Within LDA, ZrAu2In in Fm-3m (on the lattice of ZrCu2In) (remark: doubtful) is found to have a mean magnitude of the group velocity on the Fermi surface of 7.381 10⁵ m/s. AuCu3-type YIn3 in Pm-3m was studied in r2SCAN, where its mean magnitude of the group velocity on the Fermi surface equals 6.782 10⁵ m/s, its Hill shear modulus equals 28.43 GPa, its VRH-averaged elastic modulus E equals 73.70 GPa, its second-order elastic constant C11 equals 97.73 GPa, its second-order elastic constant C12 equals 41.52 GPa and its second-order elastic constant C44 equals 28.65 GPa. Within PBEsol, Ga in Cmce, no. 64 (pressurized to 5 GPa) (remark: doubtful) is found to have a mean magnitude of the group velocity on the Fermi surface of 8.347 10⁵ m/s. TiAl3 in P4/mmm was studied in r2SCAN (remark: doubtful), where its mean magnitude of the group velocity on the Fermi surface equals 3.995 10⁵ m/s. Within LDA, B2 MoW in Pm-3m, no. 221 (remark: doubtful) is found to have a mean magnitude of the group velocity on the Fermi surface of 6.127 10⁵ m/s. B2 AuZn in Pm-3m was studied in WC (remark: doubtful), where its mean magnitude of the group velocity on the Fermi surface equals 15.46 10⁵ m/s. Within PBE, AgMo3 in P4/mmm is found to have a mean magnitude of the group velocity on the Fermi surface of 3.246 10⁵ m/s. MoNi in Pm-3m, no. 221 (same cell size and shape as WMo) was studied in PBEsol (remark: doubtful), where its mean magnitude of the group velocity on the Fermi surface equals 2.712 10⁵ m/s. SrSi in Cmcm, no. 63 was studied in revTPSS (remark: doubtful), where its mean magnitude of the group velocity on the Fermi surface equals 3.631 10⁵ m/s. As measured, Ag (Fm-3m) at ambient pressure has a plasma energy of 9.1 eV (300 K, infrared Drude fit). Within r2SCAN, face-centered cubic Ag (pressurized to 3 GPa) is found to have a mean magnitude of the group velocity on the Fermi surface of 14.82 10⁵ m/s, a polarization-averaged intraband plasma energy of 9.457 eV and a ρ0λ averaged over transport directions of 8.352 10⁻¹⁶ Ω m². Within r2SCAN, NiRu in P4/mmm, no. 123 (remark: doubtful) is found to have a mean magnitude of the group velocity on the Fermi surface of 4.039 10⁵ m/s. Within WC, Cu2TaTi in P-6m2, no. 187 (remark: doubtful) is found to have a mean magnitude of the group velocity on the Fermi surface of 2.522 10⁵ m/s. L12 PdCu3 in Pm-3m (+0.8% biaxial strain in the (001) plane) was studied in r2SCAN (remark: doubtful), where its mean magnitude of the group velocity on the Fermi surface equals 7.348 10⁵ m/s. AlCuHf2 in Fm-3m, no. 225 was studied in PBE, where its mean magnitude of the group velocity on the Fermi surface equals 2.934 10⁵ m/s. D03 Mg3La was studied in r2SCAN (remark: doubtful), where its mean magnitude of the group velocity on the Fermi surface equals 6.034 10⁵ m/s. B2 CuPd was studied in r2SCAN, where its mean magnitude of the group velocity on the Fermi surface equals 4.219 10⁵ m/s, its polarization-averaged intraband plasma energy equals 6.027 eV and its ρ0λ averaged over transport directions equals 9.524 10⁻¹⁶ Ω m².